Simulation summary

[DFT (r2SCAN)] ordered Hf₀.₅Zr₀.₅O₂ in P1̄, Zn dopant on a Hf site, atomically ordered alloy (remark: this charge state isn't settled): nearest-neighbor Zn-O distance (charge state +1) = 2.00 Å, magnitude of the Zn displacement from its lattice site for defect charge +1 = 0.53 Å